With PBE, we obtain for the (11-20) surface plane of GeS (germanium monosulfide) (space group R3m, #160) (7.5-Å-thick slab) a specific surface energy of 0.15 J m⁻².
With PBE, we obtain for the (11-20) surface plane of ordered Sc0.5Ga0.5N (space group P3m1, #156) (8.4-Å-thick slab) a specific surface energy of 1.32 J m⁻².
Calculations on the (001) surface plane of rock-salt hafnium mononitride (space group Fm-3m, #225) (4.5-Å-thick slab) with PBEsol (remark: doubtful: it includes the strain energy of another functional's geometry) yield a specific surface energy of 1.80 J m⁻².
With PBEsol, we obtain for the (0001) surface plane of α-quartz silicon dioxide (12.7-Å-thick slab) a specific surface energy of 2.40 J m⁻². In experiments on SiO2 (quartz, P3121), the mean surface energy is 0.78 J/m² (powder).
Calculations on the (11-20) surface of Ag2In (space group R-3m) (4.7 Å film) with PBE yield a specific surface energy of 0.60 J m⁻².
Calculations on the (001) surface of tetragonal WSi2 (space group I4/mmm) (7.8 Å film) with WC (remark: doubtful: it includes the strain energy of another functional's geometry) yield a specific surface energy of 2.68 J m⁻².
With r2SCAN, we obtain for the (100) surface of HfO2 (space group P42/nmc) (7.1 Å film) a specific surface energy of 1.23 J m⁻².
With PBEsol, we obtain for the (11-20) surface of CoPdNi (space group P3m1) (5.2 Å film) a specific surface energy of 2.17 J m⁻².
Calculations on the (100) surface plane of tantalum nickel silicide (TaNiSi2) (space group Pmn2_1, #31) (4.1-Å-thick slab) with rev-vdW-DF2 (remark: doubtful: it includes the strain energy of another functional's geometry) yield a specific surface energy of 1.51 J m⁻².
With PBEsol, we obtain for the (100) surface plane of Zr4CAs4 (space group I4/mmm, #139) (9.3-Å-thick slab) a specific surface energy of 0.67 J m⁻².
With PBE, we obtain for the (11-20) surface of Li2TaNbO6 (space group R-3) (5.2 Å film) (remark: doubtful: it includes the strain energy of another functional's geometry) a specific surface energy of 0.78 J m⁻².
Calculations on the (110) surface plane of Ru-Ni-Al compound RuNiAl2 (space group P4/mmm, #123) (6.3-Å-thick slab) with PBE yield a specific surface energy of 1.94 J m⁻².
Calculations on the (11-20) surface plane of Y-Co-Ag-Bi compound Y2CoAgBi2 (space group R3m, #160) (7.0-Å-thick slab) with PET-OMat-S (machine-learned potential) yield a specific surface energy of 0.85 J m⁻².
With rigid-ion Morse (force field), we obtain for the (11-20) surface plane of magnesium metagermanate ilmenite (4.9-Å-thick slab) a specific surface energy of 1.82 J m⁻².
With LDA, we obtain for the (001) surface plane of Te11Se (space group C2, #5) (5.9-Å-thick slab) (remark: doubtful: it includes the strain energy of another functional's geometry) a specific surface energy of 0.36 J m⁻².
Calculations on the (110) surface of AlN (space group F-43m) (9.3 Å film) with r2SCAN+rVV10 (remark: doubtful: it includes the strain energy of another functional's geometry) yield a specific surface energy of 2.74 J m⁻².
With EAM (force field), we obtain for the (11-20) surface plane of Ni-Cu compound NiCu (space group P-6m2, #187) (6.2-Å-thick slab) a specific surface energy of 2.76 J m⁻².
Calculations on the (11-20) surface plane of Ge5Si2C3 (space group R3m, #160) (6.9-Å-thick slab) with LDA (remark: doubtful: it includes the strain energy of another functional's geometry) yield a specific surface energy of 0.98 J m⁻².
Calculations on the (001) surface plane of Co-Pt compound CoPt (space group Pmma, #51) (4.6-Å-thick slab) with AM05 (remark: doubtful: it includes the strain energy of another functional's geometry) yield a specific surface energy of 2.26 J m⁻².
Calculations on the (110) surface of fcc Ca (space group Fm-3m) (5.8 Å film) with PET-OMat-S (machine-learned potential) yield a specific surface energy of 0.47 J m⁻².
Calculations on the (010) surface plane of ordered Ge0.5Si0.5O2 (space group Pc, #7) (10.2-Å-thick slab) with PBEsol yield a specific surface energy of 1.28 J m⁻².
With r2SCAN, we obtain for the (010) surface plane of barium phosphide (Ba3P4) (space group Fdd2, #43) (9.2-Å-thick slab) a specific surface energy of 0.52 J m⁻².
With EAM (force field), we obtain for the (010) surface of TiPtCuAl3 (space group Amm2) (7.4 Å film) a specific surface energy of 1.32 J m⁻².
Calculations on the (11-20) surface plane of manganese zinc selenide (MnZnSe2) (space group P3m1, #156) (4.0-Å-thick slab) with LDA (remark: doubtful: it includes the strain energy of another functional's geometry) yield a specific surface energy of 0.47 J m⁻².